Computed values

Q: What does HSE give for Li17Zr9N17 [P3m1]?
A: The calculated band gap with spin-orbit coupling is 1.53 eV.

Task: estimate the r²SCAN result for InSi24Sb8 [P-3m1].
Answer: density 3.47 g/cm³, energy above competing phases 109 meV/atom, cohesive energy 3.99 eV/atom and states at Fermi level 0.18 per eV per atom

Q: What does DD-r²SCANH with spin-orbit coupling give for LiPa2TaO8 [P-42m]?
A: The excess of the least direct gap over the band gap by DD-r2SCANH is 0.05 eV.

Q: What does r²SCAN give for B7AsP6 [C2]?
A: The calculated band gap is 1.41 eV.